| Compound | Symmetry | System | Functional | Remark | Result |
|---|---|---|---|---|---|
| amorphous SiO2 with 4.1 OH/nm² | - | reaction nPrCOOH → C4H7O2* + H* (by O-H scission, opening one of the surface's Si-O bonds; nPrCOOH = butanoic acid), 1.45 nm² of surface per supercell | r²SCAN+rVV10 | one patch of a glass that a learned potential made; the slab has a lower form | H-O distance of the bond formed in the reaction, in the product geometry 0.97 angstrom; O-Si distance of the bond formed in the reaction, in the product geometry 1.62 angstrom |
| corundum (Al2O3) | - | Sb replacing Al, charge state -2, Sb relaxed off-center | HSE06 (partly with r²SCAN force constants) + T-matrix | not checked against measurements; the defect's scattering is probably a little low; a weak resonance can come from the cell's size; the change in the bonds probably reaches beyond the atoms calculated | resonant frequency of phonon–defect scattering 3.8 THz |
| one Rh atom on free-standing monolayer 1T-PtSe2 with one Pt vacancy | - | where it lands from above, in a periodic sheet of 47 atoms | HSE06+rVV10 on r²SCAN+rVV10 geometries | - | HOMO energy referenced to vacuum at the atom-bearing face -5.40 eV; absolute LUMO level on the vacuum scale, atom side -4.54 eV |
| bare Mo(110) | - | reaction Mo(NtBu)2(NMe2)2 → Mo(NtBu)(NMe2)2* + NtBu* (Mo(NtBu)2(NMe2)2 = bis(tert-butylimido)bis(dimethylamido)molybdenum) at a full inhibitor layer of butanal (bound by butanal → C4H7O* + ½ H2; 5.9 per nm²), 1.54 nm² cell, gas at 10 Pa | transition-state theory on rev-vdW-DF2//r²SCAN+rVV10 | not checked against measurements; a structure isn't fully relaxed; a surface atom is drawn up, over an unknown barrier; from a constrained structure, not a true saddle; its electronic state is in doubt; the final products' energy is unknown; the inhibitors move aside, over an unknown barrier; with estimated vibrations | log10 of the net rate per site in s⁻¹ at 150 °C, ignoring competing reactions -74.5; log10 of the net rate per site in s⁻¹ at 250 °C, ignoring competing reactions -61.5; log10 of the net rate per site in s⁻¹ at 350 °C, ignoring competing reactions -52.6 |
| non-crystalline In–Ga–Zn oxide with [In]:[Ga]:[Zn] = 3:2:1 | - | O atom (neighbours In at 2.08 Å (which has 4 O), In at 2.10 Å (6 O), In at 2.11 Å (5 O), In at 2.23 Å (6 O); 2.82 Å from the defect) at an O vacancy (charge +2; the missing O was bonded to 4 In; nearest metals In at 2.4 Å, In at 2.6 Å, In at 2.6 Å, In at 2.7 Å and Ga at 3.8 Å) | r2SCAN | not checked against measurements; a learned potential made the glass; without the cell's charged background, about 0.2 eV higher per unit of positive charge; with the core hole its sign may differ | initial-state chemical shift of the O 1s binding energy from its mean in the defect-free film -0.02 eV; initial-state contribution to the O 1s binding energy shift, referenced to the same atom with no defect present 0.44 eV |
| amorphous-phase InGaZnO4 | - | In atom (bonded to 5 O; 3.92 Å from the defect) at an O vacancy holding two H (charge 0; as two H on metals; the missing O was bonded to 2 In and 1 Ga; nearest metals In at 2.0 Å, Ga at 2.0 Å, In at 2.9 Å, Ga at 3.6 Å and Ga at 3.9 Å) | r2SCAN | such values missed their lab check, which had only other elements; a learned potential made the glass; includes a lasting rearrangement of the glass | ¹¹⁵In C_Q -145 MHz; ηQ 0.60 |
| Si–N scission of a water-solvated silicon nitride cluster (Si(NH2)2(OH)-NHSiH3) by HF in combination with the H3O⁺ cation | - | 3 additional explicit water molecules, 1 M preassociated etchant, associative pathway | LC-ωPBE-D3(BJ)/SMD//B3LYP-D4 | this method missed its lab check; the change with temperature is unreliable; probably overstates the barrier, as another protonated group would leave first; ωB97M-V's Si-N barriers are far below those from measured etch rates | log₁₀(k_TST/s⁻¹) per bond (80 °C, [preassociated etchant] = 1 M) 8.4 |
| non-crystalline In–Ga–Zn oxide with [In]:[Ga]:[Zn] = 1:2:1 | - | O atom (of a hydroxyl; neighbours Ga at 1.92 Å (which has 5 O), Zn at 2.07 Å (5 O); H at 0.971 Å; 0.97 Å from the defect) at interstitial H (charge -1; as a hydroxyl; nearest metals Ga at 2.4 Å, Zn at 2.5 Å, Zn at 2.5 Å, In at 2.6 Å and Ga at 2.8 Å) | r2SCAN | such values missed their lab check; a learned potential made the glass; metals trap two of the electrons, and in HSE06 such forms are almost never as stable as charge +1; the sign means little, as η is near 1 | ¹⁷O C_Q 6.94 MHz; ηQ 0.81 |
| loss of O⁻ from SeO2Cl on gas-phase electron attachment to leave neutral SeOCl | - | - | PBE0-D3(BJ)//ωB97X-D3(BJ) | not checked against measurements | minimum energy thermochemically required for the reaction at 0 K 1.02 eV |
| (-111)-oriented monoclinic HfO2 after surface hydroxylation (2.3 × 10¹⁴ terminal and 2.3 × 10¹⁴ bridging OH groups/cm²) | - | surface O atom (bonded to 2 Hf, and to Zn of the adsorbate; 0.7 Å below the adsorbate-free surface's top heavy atom) beside the adsorbed product of the step O-H* + ZnEt2 → O-ZnEt* + C2H6, adsorption density 0.76 nm⁻² | r²SCAN ΔSCF on r²SCAN+rVV10 geometries | its lab check passed, but had no case like this; the product may have lower forms | BE(O 1s) relative to E_vac of the surface prior to adsorption (single-line experimental calibration) 535.14 eV; oxygen 1s core-electron binding energy shift (ΔCEBE) from the same level in the substrate -0.06 eV; O 1s XPS shift due to initial-state effects, measured from the substrate's own peak -0.20 eV; O 1s XPS shift due to final-state effects, measured from the substrate's own peak 0.14 eV |
| diamond cubic Si | - | substitutional W, μ_tot(q = 0) = 2 μB, μ_tot(q = -1) = 1 μB | DD-r²SCAN | such values missed their lab check | vertical optical transition energy for electron ionization at q = -1 0.11 eV; vertical luminescence energy for valence-band hole capture, initial defect charge -1 1.03 eV; vertical excitation energy from the VBM to the defect level, initial charge state 0 1.14 eV |
| gaseous RuI3 | - | name: ruthenium triiodide | ωB97M-V//ωB97X-D3(BJ) | - | 2S+1 (ground state) 4 |
| gaseous AlH2(OSiMe3) | - | name: dihydrido(trimethylsiloxo)aluminium | binary-encounter-Bethe (BEB) theory on Hartree-Fock orbitals with an ωB97M-V threshold | not checked against measurements | total electron impact ionisation cross-section at 12 eV 0.362 Å²; total electron impact ionisation cross-section at 15 eV 1.68 Å²; total electron impact ionisation cross-section at 20 eV 5.69 Å²; total electron impact ionisation cross-section at 30 eV 11.3 Å²; total electron impact ionisation cross-section at 50 eV 15.7 Å²; total electron impact ionisation cross-section at 70 eV 16.5 Å² |
| WC | P-6m2, hexagonal | freestanding 0.73-nm-thick (11-20)-oriented thin film, [0001] transport, 5 ML slab, 300 K | r2SCAN | not checked against measurements; magnetic here, unlike the bulk, perhaps spuriously; functionals differ widely on its moments | width-normalised ballistic conductance for a chemical potential shift of -0.2 eV 5.53 G₀/nm; width-normalised ballistic conductance for a chemical potential shift of -0.1 eV 5.35 G₀/nm; width-normalised ballistic conductance for a chemical potential shift of +0.1 eV 5.52 G₀/nm; width-normalised ballistic conductance for a chemical potential shift of +0.2 eV 5.96 G₀/nm |
| Ni2Al3 | P-3m1 | Ni on Al's site paired with one Al vacancy | PBEsol | not checked against measurements; its lowest form is Ni vacancy plus 2 × Ni on Al's site | E_bind (Ni vacancy and 2 × Ni on Al's site, > 0 is attractive) 0.69 eV |
| gaseous MgH(OMe) | - | name: hydrido(methoxo)magnesium | ωB97X-D3(BJ) | - | Mg partial atomic charge (Hirshfeld) 0.65 e; Hirshfeld charge of the monatomic H ligand on the Mg center -0.24 e; net Hirshfeld charge on the methoxide ligand -0.41 e |